[RPBE against the same mixture relaxed again] hexagonal NiMoN2 [P63/mmc], compare: mixture: energy in RPBE above the mixture of its competing phases = 211 meV per atom